Simulation summary

MgO [Fm-3m], Sc incorporated on the Mg sublattice (Sc_Mg), charge 0, spin 1/2, about D4h symmetry by HSE06 hybrid DFT → total spin population on the Mg atoms 0.07 electrons, total spin population on the O atoms 0.18 electrons, total spin population on the Sc atoms 0.75 electrons